Computed values

formula  space group  case  method  remark  result
aqueous reaction of the HF2⁻ ion with B(OH)2-OSi(OH)3 (a model cluster for borosilicate glass) that breaks the B–O bond  -  microsolvated with 1 extra H2O, 1 mol·L⁻¹ etchant, associative (via adduct)  r²SCAN-D4/SMD//B3LYP-D4  this method missed its lab check; with so few waters the barrier may be far off  Δ‡G at 25 °C (greatest increase from the reactants or any preceding local minimum) 45.2 kJ/mol; log10 of the Eyring rate constant per bond (s⁻¹) at 25 °C and 1 M etchant 4.9
amorphous In-Ga-Zn-O (In:Ga:Zn = 2:1:3)  -  Zn atom (neighbours O at 1.88 and 1.94 Å; H at 1.66 Å; nearest metal Zn at 2.87 Å; 1.66 Å from the defect) at an O vacancy with one H 3.0 Å away (charge 0; as H on metal; the missing O was bonded to 2 In and 2 Zn; the metals nearest to the vacant site are In at 1.8 Å, Zn at 2.1 Å, Zn at 2.1 Å, Zn at 2.5 Å and Zn at 3.4 Å)  r2SCAN meta-GGA  not checked against measurements; a learned potential made the glass; the structure isn't a minimum in HSE06; the isotropic part lacks core polarization; this form is never the stable one in HSE06  ⁶⁷Zn Fermi contact coupling constant 56.8 MHz; smallest-magnitude principal component of the zinc-67 hyperfine interaction 50.0 MHz; ⁶⁷Zn hyperfine coupling Ayy (intermediate-magnitude principal value) 52.9 MHz; ⁶⁷Zn hyperfine tensor eigenvalue of greatest magnitude 67.3 MHz
cubic GaP  -  Mg–H defect pair (Mg_Ga–H_i), charge -1, spin 1/2, about Cs symmetry, nucleus: Ga with 4 P at 2.35 to 2.36 Å, 3.87 Å from the atom with the most spin  DD-PBE0 on HSE06 geometries  this charge is never the stable one; the isotropic part lacks core polarization  Fermi contact term for ⁶⁹Ga 131 MHz; ⁶⁹Ga anisotropic hyperfine parameter b (A∥ = a + 2b) 4.95 MHz
densified amorphous SiO2  -  reaction Si-O + NH3 → Si-NH2 + H-O of one molecule with one Si-O bond, at one 1.64 Å bond picked for a low transition state, with the attacked Si bonded to 4 O, and the leaving O to 2 Si at an angle of 122° to the bond  rev-vdW-DF2 on r²SCAN+rVV10 geometries  the same calculation in r2SCAN+rVV10 missed its lab check on reaction energies; the glass is a bond-switching model  overall reaction energy from the free gas molecule and guest-free glass to the product (negative if downhill) 0.02 eV
Ta  Im-3m, No. 229  Ta-site Ar impurity at the edge dislocation (b = 1/2⟨111⟩), b = 1/2⟨111⟩, line direction ⟨112⟩, slip plane (110), defect spacing of 8.0 Å along the line  r²SCAN on PBEsol geometries  this method missed its lab check  segregation energy to the dislocation, sign chosen so that positive means attraction 1.17 eV
reactant complex (RC) for the abstraction Ga(CH3)3(g) + F(g) → Ga(CH2)(CH3)2(g) + HF(g)  -  spin-1/2 state  PW6B95-D3(BJ)//ωB97X-D3(BJ)  not checked against measurements  298 K enthalpy referenced to the isolated reactants -274.3 kJ/mol
W on Hf's site near the interface of monoclinic HfO2(001) on amorphous SiO2  -  distance from interface 2 into m-HfO2: 1.1 Å, site bonded to 7 oxygen atoms  HSE06 hybrid DFT  one site in one model  net spin magnetic moment in charge state +2 0.00 μB; nearest-neighbour distance of the W atom (W–O), q = +2 1.754 Å; net atomic charge on the W atom from IAO population analysis, charge state +2 2.08 e
TaSi2  P6_222, No. 180  boron trapped by the silicon vacancy, B with 7 Si and 5 Ta neighbors  r²SCAN+rVV10 on rescaled r²SCAN geometries  not checked against measurements  interstitial B–vacancy binding energy without zero-point correction (positive = attractive) 2.23 eV; Eb(B–vacancy) for interstitial B (positive = bound, incl. r²SCAN ZPE) 2.29 eV
shorted capacitor of wurtzite Al0.67Sc0.33N (0001) on Ti-ended TiN(111) and under W(110)  -  8 cation planes thick, ordered alloy with zigzag chains of the rarer cation, rock-salt TiN and bcc W strained to fit the film, abrupt single-domain model, polarized away from the top interface, planes counted from the interface that the polarization points away from  r²SCAN+rVV10  not checked against measurements; the bottom electrode is strained by up to 5.6%  mean QTAIM charge of the cations in cation plane 7 2.22 e; mean QTAIM charge of the cations in cation plane 8 1.74 e
α-GaN  -  Cd–Ge defect pair (CdGa–GeGa), charge +1, spin 1/2, about C1 symmetry, nucleus: Ga with 4 N at 1.93 to 1.95 Å, 1.95 Å from the atom with the most spin, the lower in isotropic coupling's size of 2 such  HSE06 hybrid DFT  -  ⁶⁹Ga quadrupole coupling constant 15.2 MHz; EFG asymmetry parameter η 0.12; net spin within the atom's Voronoi cell -0.007 electrons; spin-up minus spin-down s occupation in the atom's PAW sphere -0.005 electrons; net p-electron spin within the atom's projector augmented-wave sphere -0.009 electrons; integrated d spin density inside the atomic PAW sphere 0.007 electrons
bare, unpassivated (10-10) AlN  -  C atom (bonded to 3 H and Pt; C-Pt 2.07 Å) of adsorbed Pt(MeCp)Me3 (with a ligand detached from its metal), θ = 1.08 nm⁻²  PBEsol ΔSCF on r²SCAN+rVV10 geometries  not checked against measurements; partly dissociated, with a bond stretched by over 18%  core-level C 1s binding-energy shift (relative to C bonded to 3 H and Pt in gaseous Pt(MeCp)Me3) 0.58 eV
the reaction 1/2 [CoCl2]2(g) + 2 SiH(CH3)3(g) → Co(s) + 2 SiCl(CH3)3(g) + H2(g)  -  -  ωB97M(2) with measured sublimation enthalpies  the same calculation in ωB97M-V missed its lab check  ΔH_rxn(298 K) -2.23 eV
a-HfO2 (6.7 F/nm²)  -  surface Hf atom (bonded to 3 O and 3 F, and to O of the adsorbate; 2.7 Å below the adsorbate-free surface's top heavy atom) beside intact adsorbed EtOH, θ = 0.84 nm⁻²  r²SCAN+rVV10  one small patch, and a learned potential made the glass; the surface is metastable, as it has a lower form; a bond of the surface opens  shortest Hf–O bond length 1.97 Å; longest Hf-O bond distance 2.04 Å; shortest Hf–F bond length 2.21 Å; longest Hf-F bond distance 2.23 Å; surface–adsorbate Hf–O bond length 2.20 Å
β-Si3N4(0001) with NH2 and NH coverages of 6.0 and 6.0 nm⁻²  -  band of the N-H stretch of weakly hydrogen-bonded NH bonded to two Si (3 modes per cell) at the reacting site before the step N-H* + HfBr4 → N-HfBr3* + HBr, 1.5 nm² per periodic cell  r²SCAN+rVV10  such values missed their lab check in r2SCAN+rVV10  ω_harm (intensity-weighted mean) 3394 cm⁻¹; harmonic frequency of the deuterated isotopologue (D replacing H) 2479 cm⁻¹
fluorinated monoclinic HfO2(-111), with 18.3 F per nm²  -  reaction Hf(CO)2* + 4 F* → Hf vacancy + HfF4(CO)2(g) at a top Hf atom (originally bonded to 6 F; already out on the surface, 6.3 Å from its lattice site), in a rebuilt form of the surface, 1.31 nm² cell  ωB97M-V//r²SCAN+rVV10  not checked against measurements; the surface has many rebuilt forms, and lower ones may exist; the surface is metastable, as it has a lower form  E_des of the etch product 2.92 eV
hexagonal La2O3  P-3m1, No. 164  F–vacancy defect pair (FO–VO), charge -3, spin 1, on the O site with 6 La at a mean 2.73 Å and the O site with 4 La at a mean 2.39 Å, about C1 symmetry, nucleus: O with 4 La at 2.30 to 2.46 Å, 2.43 Å from the atom with the most spin  r²SCAN on HSE06 geometries  the ground state is unsure; in a test radical the isotropic part was over 25% off the all-electron value  ¹⁷O hyperfine coupling (Axx + Ayy + Azz)/3 -3.30 MHz; electron–nuclear dipolar coupling constant T for ¹⁷O (A∥ = A_iso + 2T) 1.46 MHz
B at the Σ13 (510) symmetric tilt boundary with a [001] tilt axis in bcc tungsten  -  interstitial impurity, 3.91 impurity atoms per nm²  r2SCAN meta-GGA  -  minimum B–W separation 2.36 Å; Q_Bader of solute B -1.13 e; grain boundary expansion relative to the clean boundary, measured along the boundary normal 0.09 Å
amorphous In-Ga-Zn-O (In:Ga:Zn = 1:4:1)  -  In atom (with a share of the trapped electrons; neighbours O at 2.16, 2.16 and 2.17 Å; nearest metal Zn at 2.63 Å; 4.05 Å from the defect) at an O vacancy holding one H (charge -1; as H on metal; the missing O was bonded to 1 In, 1 Ga and 1 Zn; nearest metals Ga at 1.7 Å, In at 2.0 Å, Zn at 2.2 Å, Ga at 3.2 Å and Ga at 3.7 Å)  LAK ΔSCF on r²SCAN geometries  not checked against measurements; a learned potential made the glass; metals trap two of the electrons, and in HSE06 such forms are almost never as stable as charge +1; without the cell's charged background, about 0.2 eV higher per unit of positive charge  In 3d binding energy relative to the average for indium in the defect-free film -0.75 eV
monoclinic ZrO2  P2_1/c, No. 14  Al–Ta defect pair (AlZr–TaZr), charge 0, atom: Al with 6 O at 1.86 to 2.09 Å, part of the defect  r2SCAN meta-GGA  -  ground-state partial charge on aluminum from Bader analysis 2.52 e
amorphous In-Ga-Zn-O (In:Ga:Zn = 4:1:1)  -  O atom (bonded to 1 In and 2 Zn; 2.92 Å from the defect) at an O vacancy (charge +2; the missing O was bonded to 2 In and 1 Ga; nearest metals In at 2.3 Å, Ga at 2.6 Å, In at 2.8 Å, Zn at 3.0 Å and In at 3.8 Å)  r2SCAN meta-GGA  such values missed their lab check; a learned potential made the glass  ¹⁷O quadrupolar coupling constant C_Q 4.85 MHz; EFG asymmetry parameter η 0.24
GeTe  R3m, No. 160  polar rhombohedral structure, in compression along [0001], other stresses relaxed  r2SCAN meta-GGA  -  ε_trans along [2-1-10] at ε_axial = −0.8% 0.1 %; ε_trans along [2-1-10] at ε_axial = −2% 0.3 %; ε_trans along [2-1-10] at ε_axial = −4% 0.7 %; ε_trans along [2-1-10] at ε_axial = −6% 1.1 %
dissociation of adsorbed RuOF4 into adsorbed RuOF3 and F on C2H5-precovered Ru(0001) (4.9 C2H5 per nm²)  -  slab cell with a surface area of 1.02 nm²  r²SCAN+rVV10//rev-vdW-DF2  the same calculation in rev-vdW-DF2 missed its lab check on clean surfaces' barriers; the layer has a lower arrangement that the search missed; the layer rearranges into a higher form than its reference, and a lower one may exist; the search may have missed a lower arrangement of the layer; the barrier may be far too high, as the top wasn't joined to the reactant; no saddle, as the path falls straight to the products  barrier along the proposed path, relative to the adsorbed reactant 0.58 eV
Ni2Si  Pnma  Co2Si-type structure, axes b < a < c, in tension along [001], other stresses relaxed  DFT (PBEsol)  -  σ_true (tension, ε = 13.8%) 14.3 GPa; σ_true (tension, ε = 14.4%) 14.4 GPa; σ_true (tension, ε = 14.7%) 14.4 GPa; σ_true (tension, ε = 15%) 10.7 GPa
amorphous Ga-Zn oxide (Ga:Zn = 5:1)  -  O atom (bonded to 2 Ga and 1 Zn; 2.58 Å from the defect) at interstitial H (charge +1; as a hydroxyl; nearest metals Ga at 2.3 Å, Ga at 2.4 Å, Ga at 2.7 Å, Ga at 2.9 Å and Ga at 3.0 Å)  HSE06 on r²SCAN geometries  such values missed their lab check; a learned potential made the glass; the sign means little, as η is near 1  ¹⁷O quadrupolar coupling constant C_Q 5.51 MHz